Computed values

rev-vdW-DF2 gives the reaction CHCHCCHCCH* → CHCCHCCH* + CH* on Ir(100) (remark: not checked against measurements) a surface reaction energy ΔE, each adsorbate in its own cell of -0.13 eV.

rev-vdW-DF2 predicts that the surface reaction CH3OH_ads → CH2OH_ads + H_ads on Mo(110) with 3.6 × 10¹⁴ cm⁻² of preadsorbed PF3 (simulation cell of 1.12 nm² in the surface plane) (remark: not checked against measurements) has a surface reaction energy ΔE, each adsorbate in its own cell of -0.43 eV.

r²SCAN+rVV10//rev-vdW-DF2 predicts that the loss of one H atom from adsorbed CH2CH to the Co/Si-terminated CoSi2(110) surface, leaving C2H2* and H* (remark: not checked against measurements) has a surface reaction energy ΔE, each adsorbate in its own cell of -0.11 eV.

RPBE//rev-vdW-DF2 predicts that the reaction NH2N* → NH2* + N* on Rh(100) (remark: not checked against measurements) has a surface reaction energy ΔE, each adsorbate in its own cell of -1.33 eV.

RPBE//rev-vdW-DF2 gives the reaction Si3H8* + Br* → SiH3SiH2SiH2* + HBr* on Mo/Si-terminated tetragonal MoSi2(110) (remark: not checked against measurements; an adsorbate has partly split; a bond is so stretched that an adsorbate may be little more than its pieces) a surface reaction energy ΔE, each adsorbate in its own cell of 1.12 eV.

RPBE//r²SCAN+rVV10 gives the etch step (*O)2Si(CH3)2 + HF(g) + NH3(g) → (*O)SiF(CH3)2 + *OH + NH3(g) (HF breaking the Si-O back bond, with NH3 as the proton's relay) on amorphous SiO2 slab with 4.1 Si-bound CH3 groups per nm² of surface (at the silicon atom that originally has 1.64 and 1.65 Å Si-O bonds and 1.84 and 1.85 Å Si-C bonds, losing the 1.64 Å bond, 1.45 nm² per cell) (remark: not checked against measurements; may include the release of crowding strain; one patch of a glass that a learned potential made; one site of one small amorphous model) a reaction energy from separated reactants to separated products of -0.47 eV and an adsorbed product complex energy with respect to the isolated reactants of -0.63 eV.

HSE06-D3(BJ)//r²SCAN+rVV10 predicts that the reaction CH3* + H* → CH4(g) (recombinative desorption) at two bonded surface atoms (Ga-CH3 and N-H) on otherwise clean GaN(10-10) slab with a single Mg atom in the nearest like top site that has no bond to the site (1.32 nm² slab cell) (remark: not checked against measurements) has a reaction energy with products at infinite separation of 1.56 eV, a ΔE_r to the adsorbed product state, prior to desorption of 1.27 eV and a desorption energy of the gas-phase product of 0.29 eV.

HSE06-D3(BJ)//r²SCAN+rVV10 gives the etch step SF4(g) → F (on 3 La) + SF3 (on 2 La and 1 O), with the surface's La-O formed (SF4 breaking its S-F bond) on hexagonal La2O3, clean (0001) surface (periodic slab with a lateral area of 1.20 nm²) (remark: not checked against measurements) an E_rxn (product minus isolated reactants) of -1.89 eV.

RPBE//rev-vdW-DF2 gives Mo(NH2)I4* → Mo(NH)I4* + H* on the Mo/N-terminated β-Mo2N(001) surface (remark: this method puts whole depositions too far uphill; close to its periodic image, so may depend on the cell's size; a pose with a barely broken bond is lower) a surface reaction energy ΔE, each adsorbate in its own cell of 0.33 eV.

RPBE//rev-vdW-DF2 gives the dissociation of adsorbed Al(CH3)3 into adsorbed Al(CH3)2 and CH3 on Al-terminated RuAl(100) with 22.3 preadsorbed Ru atoms per nm² (simulation cell of 1.07 nm² in the surface plane) (remark: this method puts whole depositions too far uphill; the program warned about an electronic state; an adsorbed state may be short-lived; it may split as it lands; the surface itself rearranges; the layer rearranges into a lower form than its reference; the layer has a lower arrangement that the search missed; the layer is metastable) a surface reaction energy ΔE, each adsorbate in its own cell of -0.52 eV.

RPBE//rev-vdW-DF2 gives the reaction ScCp2* → Sc(cyclo[CCHCHCHCH])(Cp)* + H* on Sc/Si-terminated ScSi(010) (axes c < a < b) (remark: this method puts whole depositions too far uphill) a surface reaction energy ΔE, each adsorbate in its own cell of -0.19 eV.

r²SCAN+rVV10 predicts that the etch step (*O)Si(OH)3 + H2O(g) + H2O(g) → *OH + H2O(g) + Si(OH)4(g) (H2O breaking the last Si-O back bond, with a second H2O as the proton's relay; once the site has reacted with 2 H2O) on amorphous Si2N2O surface with 1.7 NH2/nm², 3.4 OH/nm² and 3.4 NH/nm² (Si center with Si-O distances of 1.62, 1.63, 1.63 and 1.68 Å before reaction, 1.68 Å bond cleaved, 1.18 nm² simulation cell) (remark: not checked against measurements; its edge-sharing tetrahedra may be unusually reactive; one patch of a glass that a learned potential made; one site of one small amorphous model; the surface is metastable, as it has a lower form) has a reaction energy from separated reactants to separated products of -0.94 eV, an adsorbed product complex energy with respect to the isolated reactants of -2.32 eV and an energy change on desorption of both gaseous product molecules of 1.39 eV.

r²SCAN+rVV10//rev-vdW-DF2 gives the reaction Al(N(CH3)2)F* → Al(N(CH3)2)* + F* on Al-terminated Ni2Al3(10-11) (remark: this method puts whole depositions too far uphill) a surface reaction energy ΔE, each adsorbate in its own cell of 0.10 eV.

RPBE//r²SCAN+rVV10 gives the etch step (*Ge)2GeF2 + Cl(g) → (*Ge)GeClF2 + *Ge• (Cl• breaking the Ge-Ge back bond; once the site has reacted with 1 F2) on (2×1)-reconstructed Ge(100) carrying one F on every dimer atom (lateral cell area of 1.28 nm²) (remark: not checked against measurements; its electronic state is in doubt; without the halogen atom's spin-orbit coupling) an energy change from the separated reactants to the product of -1.53 eV.

RPBE//r²SCAN+rVV10 gives the ligand transfer F* + NbCl5 → Cl* + NbFCl4, which hands Cl to a top Ga atom (originally bonded to 3 F and 2 O) on fluorinated β-Ga2O3(010), θ(F) = 11.6 nm⁻² (lateral cell area of 1.37 nm²) (remark: not checked against measurements; the ligand ends on another atom; the surface is metastable, as it has a lower form) a reaction energy from the most strongly bound state found to the separated products of 0.31 eV.

RPBE//r²SCAN+rVV10 gives the reaction O-H* + O-B(OH)2* → (O)2B(OH)* + H2O (condensation; following O-H* + BCl3 → O-BCl2* + HCl and then O-BCl2* + H2O → O-BCl(OH)* + HCl and then O-BCl(OH)* + H2O → O-B(OH)2* + HCl; the grafted B is bonded to one O of the surface) on hydroxylated α-Al2O3(0001) surface bearing 15.3 bridging OH per nm² (periodic cell with a 1.37 nm² cross section) (remark: not checked against measurements) a reaction energy ΔE with the products at infinite separation of 0.60 eV, a reaction energy to the infinitely separated products, at the most favorable site found of 0.62 eV and an energy change to the adsorbed products, before desorption of 1.39 eV.

RPBE//r²SCAN+rVV10 gives the reaction SiMe3(NMe2) → SiMe3* + NMe2* (dissociative adsorption) on bare Ni(111) surface (0.83 nm² slab cell) (remark: not checked against measurements; other bonds change too) an energy change on going from the separated reactants to the product of 1.11 eV.

r²SCAN+rVV10 gives the reaction Ge2H5* + H* → GeH2* + GeH4(g) (elimination from an adsorbed fragment; the group's GeH3 leaves with the other site's H, and its Ge atom bonds to that site) at the two atoms of one dimer (Ge-Ge2H5 and Ge-H) on otherwise saturated H/Si(001)-(2×1) surface (periodic cell with a 2.36 nm² cross section) (remark: not checked against measurements; other bonds change too) a reaction energy ΔE with the products at infinite separation of 1.63 eV, an energy change to the adsorbed products, before desorption of 1.40 eV and an E_des of the gas-phase product of 0.24 eV.

rev-vdW-DF2 gives the reaction Hf(CH3O)(MeCp)2(CH3)* → Hf(cyclo[C(CH2)CHCHCHCH])(CH3O)(MeCp)(CH3)* + H* on Hf/N-terminated HfN(100) (remark: this method puts whole depositions too far uphill; an adsorbate's ring lies on the surface, and has nearly left its metal) a surface reaction energy ΔE, each adsorbate in its own cell of -1.12 eV.

rev-vdW-DF2//r²SCAN+rVV10 predicts that the reaction SiH3* + H* → SiH4(g) (recombinative desorption) at an adatom and the nearest rest atom (N-SiH3 and Al-H) on AlN(0001)-2x2 (N adatoms, otherwise H-covered) (1.00 nm² slab cell) (remark: not checked against measurements) has a reaction energy with products at infinite separation of 3.25 eV, a ΔE_r to the adsorbed product state, prior to desorption of 2.72 eV and a desorption energy of the gas-phase product of 0.53 eV.

RPBE//rev-vdW-DF2 gives the reaction Al(CH3CH(CH2)CH3)2(acac)* → Al(CH3CH(CH2)CH3)(acac)* + CH3CH(CH2)CH3* on Al/Cu-terminated θ-CuAl2(101) (acac: acetylacetonate) (remark: this method puts whole depositions too far uphill) a surface reaction energy ΔE, each adsorbate in its own cell of -0.83 eV.

r²SCAN+rVV10//rev-vdW-DF2 predicts that the reaction Rh(CH2CHCH2)* → Rh* + CH2CHCH2* on Al/Rh-terminated RhAl(110) precovered with 3.0 I per nm² (1.01 nm² cell) (remark: this method puts whole depositions too far uphill) has a surface reaction energy ΔE, each adsorbate in its own cell of 0.30 eV.

r²SCAN+rVV10//rev-vdW-DF2 predicts that the elementary step *CH2CCHCCH2 → *CH2CCHCCH + *H on the Ni/Si-terminated (010) facet of NiSi in the cell setting with b < a < c (remark: not checked against measurements) has a surface reaction energy ΔE, each adsorbate in its own cell of 0.04 eV.

optB88-vdW//rev-vdW-DF2 gives the reaction CH2NCH* → CHNCH* + H* on Pt(111) (remark: not checked against measurements) a surface reaction energy ΔE, each adsorbate in its own cell of 0.18 eV.

r²SCAN on r²SCAN+rVV10 geometries gives the reaction Sn-O + NH3 → Sn-NH2 + H-O of one molecule with one Sn-O bond in SnO2 in non-crystalline form (lowest among the bonds of this kind examined) (remark: the same calculation in r2SCAN+rVV10 missed its lab check on reaction energies; a learned potential made the glass; the search is unsure in glasses with a metal) an E(product) − E(empty glass) − E(free molecule) of -0.60 eV.

optB88-vdW//rev-vdW-DF2 gives the reaction AlHCl* → AlCl* + H* on Al/Cu-terminated η2-CuAl(001) (axes b < c < a) (remark: this method puts whole depositions too far uphill) a surface reaction energy ΔE, each adsorbate in its own cell of 0.16 eV.

rev-vdW-DF2 gives H2O* dissociation into OH* and H* on the Si-terminated (112) surface of tetragonal WSi2 with 14.5 preadsorbed O atoms per nm² (simulation cell of 1.24 nm² in the surface plane) (remark: not checked against measurements; the surface itself rearranges; the layer rearranges into a higher form than its reference, and a lower one may exist; the layer rearranges into a lower form than its reference; the layer has a lower arrangement that the search missed; may include a further rebuilding of the surface) a surface reaction energy ΔE, each adsorbate in its own cell of -0.96 eV.

RPBE//rev-vdW-DF2 gives the dissociation of adsorbed Al(CH3)3 into adsorbed Al(CH3)2 and CH3 on Al-terminated Al3Ti(110) with 10.0 preadsorbed Cl atoms per nm² (simulation cell of 1.4 nm² in the surface plane) (remark: this method puts whole depositions too far uphill; the surface itself rearranges; the layer rearranges into a lower form than its reference; an adsorbed state may be short-lived; the layer has a lower arrangement that the search missed; may include a further rebuilding of the surface) a surface reaction energy ΔE, each adsorbate in its own cell of 0.40 eV.

optB88-vdW//rev-vdW-DF2 predicts that Al(N(CH3)2)Cl* -> Al(N(CH3)2)* + Cl* on D023-ZrAl3(110), Al terminated (remark: this method puts whole depositions too far uphill) has a surface reaction energy ΔE, each adsorbate in its own cell of 0.46 eV.

rev-vdW-DF2//r²SCAN+rVV10 predicts that the reaction Te (adatom) + P (top layer) → Te (top layer) + P (adatom) (an adatom's exchange into the top layer) on clean InP(110) (1.47 nm² cell) (remark: not checked against measurements) has a ΔE_rxn of 0.21 eV.

HSE06-D3(BJ)//r²SCAN+rVV10 predicts that the etch step *Zn + *OH + HBr(g) → *Zn-Br + H2O(g) (HBr turning OH into H2O) on hydroxylated wurtzite ZnO(10-10), with 3.0 terminal OH, 3.0 bridging OH and 3.0 H2O per nm² (1.34 nm² cell) (remark: not checked against measurements) has a reaction energy from separated reactants to separated products of -1.20 eV, an adsorbed product complex energy with respect to the isolated reactants of -1.66 eV and a desorption energy E_des of the volatile product of 0.47 eV.

PBE0-D3(BJ) on r²SCAN+rVV10 geometries predicts that the reaction Si-Si + CH3OH → Si-OCH3 + H-Si of one molecule with one Si-Si bond in hydrogenated a-Si containing 10 atomic percent hydrogen (represented by H12Si108) (typical homopolar bond of 2.29 Å, target Si with 2 H and 2 Si neighbours, departing Si with 4 Si neighbours making 101°, 103°, 132° with the bond) (remark: the same calculation in r2SCAN+rVV10 missed its lab check on reaction energies; a learned potential made the glass; other bonds change too; some cells of the glass have a lower form; the attacked bond doesn't fully break) has an E(product) − E(empty glass) − E(free molecule) of 1.65 eV.